r2SCAN predicts that Mg3BeN2O (P4/mmm) has a cell volume per atom of 10 A^3/atom.
r2SCAN+SOC gives Ti2Nb (Cmcm) a cell volume per atom of 18 A^3/atom.
HSE06+D3(BJ) predicts that Y2H2SeS3 (Pm) (+0.75% uniaxial strain along [010]) has a cell volume per atom of 21 A^3/atom.
r2SCAN gives MgB2SeS3 (Cm) (+0.75% biaxial strain in the (100) plane) a cell volume per atom of 18 A^3/atom.
HSE06+D3(BJ) predicts that In3GaS4 (R3m) has a cell volume per atom of 24 A^3/atom.
SCAN+rVV10 gives TaMoNiPt (Pmmm) a cell volume per atom of 14 A^3/atom.
HSE06 gives CaMo2O4 (I41/amd) (+2.4% uniaxial strain along [100]) a cell volume per atom of 12 A^3/atom.
HSE06 gives InBNP (R3m) (5 GPa) a cell volume per atom of 13 A^3/atom.